| compound | system | functional | remark | Ru 3d5/2 relative binding energy (substrate line set to zero) [eV] | Ru 3d5/2 CLS in the initial-state approximation, relative to the substrate peak [eV] | final-state component of the Ru 3d5/2 CLS (referenced to the substrate line) [eV] |
|---|---|---|---|---|---|---|
| bare RuAl(110) surface | surface Ru atom (bonded to 6 Al and 4 Ru, and to F of the adsorbate; level with the adsorbate-free surface's top heavy atom) beside reacted XeF2 (split into Xe (on Ru), F (on Al) and F (on Al and Ru)), coverage 1.00 per nm² | r²SCAN ΔSCF on r²SCAN+rVV10 geometries | its lab check passed, but had no case like this; other products may be lower | -0.15 | -0.01 | -0.14 |